Formula & Space group & Case & Functional & Remark & Result \\
\hline
N diffusion into the Co/Si-terminated CoSi(100) surface & - & weakest-bound atom of a 5.1 atoms/nm² N adlayer (4 per supercell), from its preferred adsorption site to its preferred subsurface site in the top 2.15 Å, others still adsorbed & r2SCAN+rVV10 on rescaled rev-vdW-DF2 geometries & not checked against measurements; the slab may have a lower magnetic state; metastable, as a structure with two adatoms bonded lies lower; the saddle leads to a state with a displaced host atom & overall energy barrier without zero-point correction 0.90 eV \\
GaAl3P4 & #215 & scandium at the gallium position (Sc_Ga), alloy with an ordered atomic arrangement & r²SCAN & - & Bader charge of the Sc atom in charge state 0 1.73 e \\
the gas-phase protolysis TaH2(CH3O)3 + H2 → TaH3(CH3O)2 + CH3OH & - & - & PW6B95-D3(BJ)//ωB97X-D3(BJ) & the same calculation in ωB97M-V missed its lab check on transition metals' reaction enthalpies & heat of reaction ΔH at 298 K 137.9 kJ mol⁻¹ \\
luzonite Ga3AlAs4 & #215 & interstitial ruthenium (Ru_i), ordered alloy, chemical potentials referenced to the elemental phases & r2SCAN with HSE06 band edges & a lower state may be missing; not checked against measurements & energy of defect formation with the Fermi level at the gap centre 2.70 eV; thermodynamically stable charge state at E_F = E_VBM + E_g/2 0.00 e \\
reaction HfH(cyclo[CCHCHCHCH])(NH)Cl* → Hf(cyclo[CCHCHCHCH])(NH)Cl* + H* on Hf/N-terminated HfN(100) & - & - & rev-vdW-DF2 & this method puts whole depositions too far uphill & Δ_rE for separately adsorbed species 0.33 eV \\
Sn(C6H4O2)(OH)⁻ (aq) & - & trigonal pyramidal, singlet, ligand bound by 2 phenolic O; ligand, in any protonation state: catecholate & ωB97M-V/SMD//B3LYP-D4 with 12 explicit outer waters & - & Σq_IAO(outer H2O) -0.35 e \\
amorphous oxide with a metal composition of In:Ga:Zn = 5:1:6 & - & Zn atom (bonded to 4 O; 3.23 Å from the defect) at interstitial H (charge -1; as H on metal; nearest metals Zn at 1.6 Å, In at 2.0 Å, Zn at 2.4 Å, Zn at 2.6 Å and Zn at 3.2 Å) & LAK on r2SCAN geometries & such values missed their lab check; a learned potential made the glass; usually not the lowest form at this charge; includes a lasting rearrangement of the glass & ⁶⁷Zn C_Q 22.7 MHz \\
Ga vacancy near the interface of coherently strained Al0.25Ga0.75N on GaN(0001) & - & depth 3.6 Å in GaN, interface 1 = Ga-polar (0001) GaN meeting Al0.25Ga0.75N, 4 N nearest neighbours & HISS & one site in one model; a metastable level in HSE06; the defect moves or rebonds away from this site; the same calculation in HSE06 missed its lab check & defect transition level (+3/+2) above E_V of GaN 1.57 eV \\
rhombohedral perovskite LaAlO3 & - & nitrogen–nitrogen complex (N_O–N_O), most stable configuration of each charge state & HSE06 & rough, as the host's stress is far from linear; the supercell may bias an open shell's anisotropy; not checked against measurements & linear strain dependence of the formation energy under in-plane biaxial tension on (001), defect charge +3, Fermi level pinned at the valence band edge -301 meV/%; strain derivative of the defect formation energy for uniaxial stress along [100] (tensile strain positive), charge state +3, E_F at the VBM, minimum over defect orientations -84 meV/%; max. dE_f/dε over orientations (uniaxial stress ∥ [100], tensile ε > 0, q = +3, E_F = E_VBM) -43 meV/% \\
Si2CN4 & #41 & interstitial ruthenium (Ru_i) & HSE06 & - & nearest-neighbour Ru–C distance, charge state -3 1.99 Å; nearest-neighbour Ru–C distance, charge state -4 1.96 Å \\
Mo(110) with half a monolayer of O adsorbed at three-fold hollows in a (2×1) pattern & - & N atom (in C9H17N2Zr; bonded to 2 C and Zr) of reacted ZrCp(NMe2)3 (split into C9H17N2Zr (on Mo and O) and C2H6N (on Mo)), coverage = 0.89/nm2 & PBEsol ΔSCF on r2SCAN+rVV10 geometries & not checked against measurements; other products may be lower & core-level N 1s binding-energy shift (relative to N bonded to 2 C and Zr in gaseous ZrCp(NMe2)3, a mean over 3 such atoms, after adding the adsorbate-free surface's work function) 0.23 eV \\
quartz (SiO2) & #154 & zirconium–lithium complex (Zr_Si–Li_i), most stable configuration of each charge state & DD-r2SCAN & not checked against measurements & relaxation volume of the defect with charge 0 44.3 Å3 \\